First-principles data

## amorphous TiSi2O6, one H2O molecule, at one cell's bottleneck, in a ring of 4 Ti, 6 Si and 10 O atoms, centred 2.05 Å from the nearest atom of the undisturbed glass, closest contact H to O 1.82 Å, at the transition state
r²SCAN+rVV10 results
remark: a learned potential made the glass; a lower path may be missing
7th highest harmonic vibrational wavenumber of the guest in the rigid glass: 290 cm-1
8th highest harmonic vibrational wavenumber of the guest in the rigid glass: 230 cm-1